First-principles data

| compound | symmetry | theory | ΔE_f [eV per atom] |
|---|---|---|---|
| Cs2KRhF6 | Fm-3m | r²SCAN+rVV10 | -2.71 |
| AlN₅Si₂Zn₂ | C222₁, no. 20 | DFT-PBE | -0.86 |
| TbZn2 | Imma | DFT-PBE | -0.40 |
| Cs₂Mo₂O₈Pb | P3̄m1, no. 164 | DFT-r2SCAN | -2.08 |
| CLi₅Se₂ | C2/m, no. 12 | DFT-r2SCAN | -1.08 |
| Cs2NbF6 | C2/m | DFT-r2SCAN | -3.28 |
| Be₂F₂O₄S | I4̄2d, no. 122 | DFT-PBE | -2.29 |
| B₂Li₁₀N₅ | Immm, no. 71 | DFT-r2SCAN | -0.71 |